{"formula": "otherwise H-covered Si(001)-2×1", "case": "band of the umbrella of GeH3 bonded to Si (2 modes per cell) at the reacting site after the step Ge2H6(g) → GeH3* + GeH3* (at the two atoms of one dimer (bare Si and bare Si)), 2.4 nm² cell", "xc": "PBEsol", "remark": "not checked against measurements; the product may have lower forms; rough, from few k-points", "infrared intensity (per cell, summed over both in-plane directions) [km/mol]": 240}